We ran r²SCAN on a dilute Cr solute in Ti4GaN2 in Cmcm and found that its heat of solution of chromium on the titanium sublattice is 1.02 eV, its heat of solution of chromium on the titanium sublattice at the solubility limit is 1.02 eV and its change in supercell volume on replacing one titanium atom with chromium is -2.0 Å³.